DFT results

Calculations on trigonal AlBNSb (P3m1, no. 156) with r2SCAN+rVV10 yield a volume of 14.8 Å³ per atom.
Calculations on Cu3IrIn8 (Pm-3m) with DFT (PBEsol) yield a volume of 20.6 Å³ per atom.